Simulation summary

crystal  system  method  remark  result
wz-Al₀.₆₇Sc₀.₃₃N with a cation-site Gd concentration of 4.17%  zero stress, one Al₃₀Sc₁₆Gd₂N₄₈ special quasirandom structure (SQS)  r2SCAN+rVV10  -  average AIM (Bader) charge of Al 2.49 e; average AIM (Bader) charge of Sc 1.88 e; average AIM (Bader) charge of Gd 1.86 e; average AIM (Bader) charge of N -2.26 e
wurtzite AlN with In on 8.33% of the cation sites and La on 8.33% of the cation sites  stress-free, one quasi-random Al40In4La4N48 cell  r2SCAN+rVV10  -  average AIM (Bader) charge of Al 2.49 e; average AIM (Bader) charge of In 1.54 e; average AIM (Bader) charge of La 1.79 e; average AIM (Bader) charge of N -2.35 e
Al-substituted Pbca Hf₀.₅Zr₀.₅O₂ (antipolar orthorhombic), Al/(all cations) = 6.25%, compensating O vacancy site fraction = 1.56%  in-plane cell vectors of the polar phase's (001) plane scaled by -3% biaxial strain, own orientation of lowest energy, one special quasi-random Hf₁₅Zr₁₅Al₂O₆₃ cell  r2SCAN+rVV10  -  average AIM (Bader) charge of Al 2.59 e; average AIM (Bader) charge of Hf 2.72 e; average AIM (Bader) charge of Zr 2.68 e; average AIM (Bader) charge of O -1.37 e
Hf₀.₅Zr₀.₅O₂:Al (12.5 cat%) in the monoclinic P21/c phase with compensating V_O on 3.12% of sites  in-plane cell vectors of the polar phase's (001) plane scaled by -2% biaxial strain, own orientation of lowest energy, one special quasi-random Hf₁₄Zr₁₄Al₄O₆₂ cell  r2SCAN+rVV10  -  average AIM (Bader) charge of Al 2.60 e; average AIM (Bader) charge of Hf 2.70 e; average AIM (Bader) charge of Zr 2.67 e; average AIM (Bader) charge of O -1.38 e
antipolar orthorhombic (Pbca) HfO2 with Al on 12.5% of the cation sites and compensating vacancies on 3.12% of the O sites, with the dopants filling adjacent cation planes in turn, normal to the polar phase's b axis  Hf₂₈Al₄O₆₂ supercell, zero stress  r2SCAN+rVV10  -  average AIM (Bader) charge of Al 2.59 e; average AIM (Bader) charge of Hf 2.72 e; average AIM (Bader) charge of O -1.40 e
antipolar o-ZrO₂ (Pbca) containing 12.5% Al and 6.25% Ti on a cation basis plus compensating V_O on 3.12% of the O sublattice  zero stress, one Zr₂₆Al₄Ti₂O₆₂ special quasirandom structure (SQS)  r2SCAN+rVV10  -  average AIM (Bader) charge of Al 2.59 e; average AIM (Bader) charge of Zr 2.69 e; average AIM (Bader) charge of Ti 2.31 e; average AIM (Bader) charge of O -1.37 e
layered hexagonal (held flat) AlN with La on 4.17% of the cation sites  stress-free, one quasi-random Al46La2N48 cell  r2SCAN+rVV10  -  average AIM (Bader) charge of Al 2.52 e; average AIM (Bader) charge of La 1.76 e; average AIM (Bader) charge of N -2.49 e
Ca/Si co-doped rocksalt AlN with 4.17% Ca and 4.17% Si on the cation sites  zero stress, one Al₄₄Ca₂Si₂N₄₈ special quasirandom structure (SQS)  r2SCAN+rVV10  -  average AIM (Bader) charge of Al 2.54 e; average AIM (Bader) charge of Si 3.13 e; average AIM (Bader) charge of Ca 1.36 e; average AIM (Bader) charge of N -2.52 e
antipolar o-HfO₂ (Pbca) containing 12.5% Al and 6.25% Ce on a cation basis plus compensating V_O on 3.12% of the O sublattice  zero stress, one Hf₂₆Al₄Ce₂O₆₂ special quasirandom structure (SQS)  r2SCAN+rVV10  -  average AIM (Bader) charge of Al 2.59 e; average AIM (Bader) charge of Hf 2.72 e; average AIM (Bader) charge of Ce 2.39 e; average AIM (Bader) charge of O -1.39 e
wz-AlN with a cation-site Sc concentration of 25%  (0001)-oriented film at +2% biaxial strain, single Al₃₆Sc₁₂N₄₈ special quasirandom structure  r2SCAN+rVV10  -  average AIM (Bader) charge of Al 2.49 e; average AIM (Bader) charge of Sc 1.90 e; average AIM (Bader) charge of N -2.34 e
polar orthorhombic (Pca21) ZrO₂ with Al on 6.25% of the cation sites and compensating vacancies on 1.56% of the O sites  in-plane cell vectors of the polar phase's (001) plane scaled by +1% biaxial strain, own orientation of lowest energy, one special quasi-random Zr₃₀Al₂O₆₃ cell  r2SCAN+rVV10  -  average AIM (Bader) charge of Al 2.59 e; average AIM (Bader) charge of Zr 2.69 e; average AIM (Bader) charge of O -1.36 e
aluminum and tantalum co-doped tetragonal-phase Hf₀.₅Zr₀.₅O₂ (P42/nmc), at 6.25% and 6.25% of cation sites, respectively  zero stress, one Hf₁₄Zr₁₄Al₂Ta₂O₆₄ special quasirandom structure (SQS)  r2SCAN+rVV10  the tetragonal cell is distorted, and is tetragonal only on average  average AIM (Bader) charge of Al 2.59 e; average AIM (Bader) charge of Hf 2.74 e; average AIM (Bader) charge of Zr 2.69 e; average AIM (Bader) charge of Ta 3.03 e; average AIM (Bader) charge of O -1.36 e
w-AlN:(Ca,O) with Ca substituting 4.17% of cations and O substituting 4.17% of anions  zero stress, one Al₄₆Ca₂N₄₆O₂ special quasirandom structure (SQS)  r2SCAN+rVV10  -  average AIM (Bader) charge of Al 2.50 e; average AIM (Bader) charge of Ca 1.44 e; average AIM (Bader) charge of N -2.49 e; average AIM (Bader) charge of O -1.74 e
sphalerite-structure AlN:(Ca,Zr) with 25 at.% Ca and 25 at.% Zr relative to all cations  zero stress, one Al₂₄Ca₁₂Zr₁₂N₄₈ special quasirandom structure (SQS)  r2SCAN+rVV10  -  average AIM (Bader) charge of Al 2.47 e; average AIM (Bader) charge of Zr 2.23 e; average AIM (Bader) charge of Ca 1.43 e; average AIM (Bader) charge of N -2.15 e
monoclinic (P21/c) HfO2 with Al on 6.25% of the cation sites and Nb on 6.25% of the cation sites  clamped to the polar phase's (001) plane at 0% biaxial strain, in its own lowest orientation, one quasi-random Hf28Al2Nb2O64 cell  r2SCAN+rVV10  -  average AIM (Bader) charge of Al 2.60 e; average AIM (Bader) charge of Hf 2.72 e; average AIM (Bader) charge of Nb 2.88 e; average AIM (Bader) charge of O -1.36 e
layered hexagonal (held flat) Al0.67Sc0.33N with Y on 8.33% of the cation sites  clamped to the wurtzite phase's (0001) plane at +3% biaxial strain, one quasi-random Al28Sc16Y4N48 cell  r2SCAN+rVV10  -  average AIM (Bader) charge of Al 2.50 e; average AIM (Bader) charge of Sc 1.87 e; average AIM (Bader) charge of Y 1.94 e; average AIM (Bader) charge of N -2.25 e
Ga-doped zinc-blende Al₀.₆₇Sc₀.₃₃N (25% of cations replaced)  zero stress, one Al₂₀Sc₁₆Ga₁₂N₄₈ special quasirandom structure (SQS)  r2SCAN+rVV10  -  average AIM (Bader) charge of Al 2.48 e; average AIM (Bader) charge of Sc 1.87 e; average AIM (Bader) charge of Ga 1.61 e; average AIM (Bader) charge of N -2.06 e
Lu-doped zinc-blende Al₀.₈₃Sc₀.₁₇N (4.17% of cations replaced)  zero stress, one Al₃₈Sc₈Lu₂N₄₈ special quasirandom structure (SQS)  r2SCAN+rVV10  -  average AIM (Bader) charge of Al 2.49 e; average AIM (Bader) charge of Sc 1.86 e; average AIM (Bader) charge of Lu 1.90 e; average AIM (Bader) charge of N -2.36 e
wurtzite Al₀.₇₅Sc₀.₂₅N co-doped with Zn (8.33% of cation sites) and Hf (8.33% of cation sites)  zero stress, one Al₂₈Sc₁₂Hf₄Zn₄N₄₈ special quasirandom structure (SQS)  r2SCAN+rVV10  -  average AIM (Bader) charge of Al 2.49 e; average AIM (Bader) charge of Hf 2.32 e; average AIM (Bader) charge of Sc 1.89 e; average AIM (Bader) charge of Zn 1.09 e; average AIM (Bader) charge of N -2.21 e
wurtzite AlN with Dy on 16.7% of the cation sites  stress-free, one quasi-random Al40Dy8N48 cell  r2SCAN+rVV10  -  average AIM (Bader) charge of Al 2.49 e; average AIM (Bader) charge of Dy 1.88 e; average AIM (Bader) charge of N -2.39 e
wz-Al₀.₇₅Sc₀.₂₅N with a cation-site Gd concentration of 12.5%  zero stress, one Al₃₀Sc₁₂Gd₆N₄₈ special quasirandom structure (SQS)  r2SCAN+rVV10  -  average AIM (Bader) charge of Al 2.49 e; average AIM (Bader) charge of Gd 1.87 e; average AIM (Bader) charge of Sc 1.88 e; average AIM (Bader) charge of N -2.26 e
wurtzite AlN co-doped with Mg (12.5% of cation sites) and Mo (4.17% of cation sites)  zero stress, one Al₄₀Mg₆Mo₂N₄₈ special quasirandom structure (SQS)  r2SCAN+rVV10  -  average AIM (Bader) charge of Al 2.50 e; average AIM (Bader) charge of Mg 1.70 e; average AIM (Bader) charge of Mo 2.27 e; average AIM (Bader) charge of N -2.39 e
wurtzite Al0.67Sc0.33N with La on 16.7% of the cation sites  (0001) film at +1% biaxial strain, one quasi-random Al24Sc16La8N48 cell  r2SCAN+rVV10  -  average AIM (Bader) charge of Al 2.48 e; average AIM (Bader) charge of Sc 1.88 e; average AIM (Bader) charge of La 1.81 e; average AIM (Bader) charge of N -2.17 e
polar orthorhombic (Pca21) HfO2 with Al on 6.25% of the cation sites and compensating vacancies on 1.56% of the O sites  clamped to the polar phase's (001) plane at +2% biaxial strain, in its own lowest orientation, one quasi-random Hf30Al2O63 cell  r2SCAN+rVV10  -  average AIM (Bader) charge of Al 2.59 e; average AIM (Bader) charge of Hf 2.73 e; average AIM (Bader) charge of O -1.38 e